First-principles data

* TiO₂ (rutile phase, 8-f.u. supercell, 4 Ti replaced with Sn), one quasirandom arrangement, vanishing stress tensor, sp. gr. Cm, ideal rutile crystal axes labeled so that a ≤ b: DFT-LDA (remark: the same calculation in PBEsol on the r2SCAN+rVV10 structure missed its lab check) optical dielectric constant ε_opt (E ∥ a) 5.49, relative permittivity at optical frequencies for E ∥ b 5.49, cc component of the high-frequency dielectric tensor ε∞ 6.40
* rutile-structured TiO₂ with Ba-for-Ti and F-for-O substitutions (1 and 2, respectively, per 8-f.u. supercell), lowest-energy configuration found, zero stress, space group Imm2, ideal rutile axes a ≤ b: DFT-LDA (remark: the same calculation in PBEsol on the r2SCAN+rVV10 structure missed its lab check; the rutile cell is partly reconstructed) optical dielectric constant ε_opt (E ∥ a) 5.39, relative permittivity at optical frequencies for E ∥ b 5.39, cc component of the high-frequency dielectric tensor ε∞ 5.64